Calculated properties

BEEF-vdW on rescaled rev-vdW-DF2 geometries gives the NiAl(110) slab with one Ag atom substituted at the Ni site 0.2 Å below its Al/Ni-terminated surface (remark: the same calculation in rev-vdW-DF2 missed its lab check on pure metals) a reaction energy for substituting Ag for Ni, consuming solid Ag and forming ferromagnetic solid Ni of 0.58 eV and a seg. energy (ref. like site at depth 4.2 Å, negative favors this site) of -1.30 eV. rev-vdW-DF2 predicts that one Br atom filling a single Zr vacancy 4.3 Å beneath the Si-terminated (021) facet of ZrSi2 (axes c < a < b, Br relaxes off the site) (remark: this method missed its lab check on pure metals; metastable, as a structure with a displaced host atom lies lower) has a Br_Zr defect formation energy with chemical potentials fixed by gas-phase HBr minus ½ H2 for Br and the elemental solid for Zr of 5.97 eV. r2SCAN+rVV10 on rescaled rev-vdW-DF2 geometries predicts that one Ta atom filling a single Co vacancy 4.3 Å beneath the Co/Si-terminated (100) facet of CoSi (remark: the same calculation in rev-vdW-DF2 missed its lab check on pure metals; the slab may have a lower magnetic state; the clean slab may be magnetic) has a reaction energy for substituting Ta for Co, consuming solid Ta and forming ferromagnetic solid Co of 2.82 eV. BEEF-vdW on rescaled rev-vdW-DF2 geometries predicts that substitutional B at a top-layer Si site of the Si-terminated TaSi2(10-12) surface (remark: the same calculation in rev-vdW-DF2 missed its lab check on pure metals) has a reaction energy of B-for-Si substitution by BH3 gas, with 3/2 H2(g) and solid Si as by-products of 0.37 eV and a seg. energy (ref. like site at depth 4.2 Å, negative favors this site) of -0.25 eV. RPBE on rescaled rev-vdW-DF2 geometries predicts that N-substituted NbSi2(10-12) (Si-terminated, one Si → N, site depth 4.1 Å) (N displaced from the lattice site after relaxation) (remark: the same calculation in rev-vdW-DF2 missed its lab check on pure metals) has a reaction energy of N-for-Si substitution by NH3 gas, with 3/2 H2(g) and solid Si as by-products of 3.45 eV. r2SCAN+rVV10 on rescaled rev-vdW-DF2 geometries gives the NiSi(111) slab with one Ga atom substituted at the Si site 2.5 Å below its Ni/Si-terminated surface (indices refer to a cell with b < a < c) (remark: the same calculation in rev-vdW-DF2 missed its lab check on pure metals) a reaction energy of Ga-for-Si substitution by GaH3 gas, with 3/2 H2(g) and solid Si as by-products of -1.22 eV and a seg. energy (ref. like site at depth 4.9 Å, negative favors this site) of 0.10 eV. BEEF-vdW on rescaled rev-vdW-DF2 geometries predicts that Pt-substituted IrSi(011) (Si-terminated, one Si → Pt, site depth 2.7 Å) (indices refer to a cell with b < a < c) (remark: the same calculation in rev-vdW-DF2 missed its lab check on pure metals) has an energy to replace one silicon atom with platinum using the elemental solids as reservoirs of 2.99 eV. rev-vdW-DF2 predicts that the Mg_Ru defect 0.7 Å below the Ru(10-10) surface (remark: this method missed its lab check on pure metals) has an energy to replace one ruthenium atom with magnesium using the elemental solids as reservoirs of -0.48 eV and a seg. energy (ref. like site at depth 4.6 Å, negative favors this site) of -1.13 eV.